Computed values

[LDA] Al2BAs3 (I-4m2), -1.5% biaxial strain in the (110) plane, other dimensions held: computed bandgap energy = 0.5 eV
[PET-OMAD-S (machine-learned potential)] rock-salt LaS (Fm-3m): formation enthalpy = -2.1 eV per atom; vs expt.: formation enthalpy = -456 kJ/mol (298 K)
[LDA] vacancy-ordered double perovskite SnCs2Cl6, under biaxial strain of +1% in the (001) plane, other dimensions fixed: electron band mass = 0.57 m_0
[PET-OMAD-S (machine-learned potential)] GaBPSb (P3m1, #156): polycrystalline shear modulus in the Voigt-Reuss-Hill approximation = 56.84 GPa, aggregate Young's modulus Y (VRH) = 140.1 GPa, elastic constant C11 = 164.2 GPa, elastic constant C12 = 60.05 GPa, elastic constant C13 = 26.28 GPa, elastic constant C33 = 232.4 GPa